{"formula": "Al4YZr5", "sg": "P4/mmm", "xc": "HSE", "remark": "doubtful: the average over energy may be far from the value at the Fermi level itself, and can even change the other way", "density of states within about 0.2 eV of the Fermi level [states/eV per atom]": 0.715}
{"formula": "CrB-type SiY", "case": "+3% biaxial strain in the (100) plane, other dimensions held", "xc": "GGA-PBEsol", "density of states within about 0.2 eV of the Fermi level [states/eV per atom]": 0.579, "mean Fermi velocity [10⁵ m/s]": 4.109, "energy relative to the unstrained cell [meV/atom]": 25.32, "mean in-plane stress, positive in tension [GPa]": 5.924}